| Formula | Symmetry | System | Method | Density of states within about 0.4 eV of the Fermi energy [states/eV per atom] |
|---|---|---|---|---|
| Bi₃Co | Pnma, no. 62 | substitutional In impurity at the Bi site (In(Bi)) (site 3 of 3), x_In = 8.33% | PBEsol | 0.658 |
| TaZr₂C | P6₃/mmc, no. 194 | substitutional O impurity at the C site (O(C)), x_O = 25% | PBE | 0.829 |
| rhombohedral Sb | R3̄m, no. 166 | neutral C in an interstitial position (Cᵢ), 32 atoms per supercell | PBEsol | 0.350 |
| Al₅Ta₃ | Pmmm, no. 47 | substitutional Sn impurity at the Al site (Sn(Al)) (site 1 of 4), x_Sn = 5% | LDA | 0.514 |